Calculated properties

r²SCAN run on amorphous InGaZnO4 with a low mass density of 5.53 g cm⁻³, Ga atom (bonded to 4 O; 3.44 Å from the defect) at interstitial H (charge -1; as a hydroxyl; nearest metals In at 2.5 Å, In at 2.7 Å, Ga at 2.9 Å, In at 3.0 Å and Ga at 3.0 Å) (remark: not checked against measurements; a learned potential made the glass; it may ionize in a larger cell; metals trap two of the electrons, and in HSE06 such forms are almost never as stable as charge +1; without the cell's charged background, about 0.2 eV higher per unit of positive charge; with the core hole its sign may differ) finished: initial-state Ga 1s core-level binding energy shift relative to the Ga average in the defect-free film = 0.01 eV, initial-state ΔBE(Ga 1s) vs. the same atom without the defect = -0.23 eV